We ran HSE06 hybrid DFT on NaGaSe₂O₈ in No. 12 and found that its calculated Eg is 4.85 eV.